Computed values

Formula; Space group; System; Theory; Remark; Result
CuMg4Zn12Be2AlTe20; P1; -; r²SCAN; -; average volume per atom 29 Å3/atom
LiCaAlN2(102) surface; P21/c, #14; -; r²SCAN; -; ionization energy 3.5 eV
BaZn2Si2; I4/mmm, #139; -; r²SCAN; -; net magnetic moment μ 0.0 μB per atom
VNiPt; Imm2, #44; NM calculation; r²SCAN; -; average volume per atom 13 Å3/atom
Ca5Au2Tl4; Pbam; -; r²SCAN; -; "modulus of elasticity in shear 20 GPa; elastic modulus (E) 53 GPa"
Nd2Ir2O7; Cmc21, #36; -; r²SCAN; "4f moments left out; the magnetic order is undecided"; net magnetic moment μ 0.1 μB per atom
BeSi4O9; C2, #5; -; HSEsol; -; average volume per atom 12 Å3/atom
Rb2CrSe3; C2/m, #12; -; r2SCAN+rVV10; -; bulk elastic modulus 18 GPa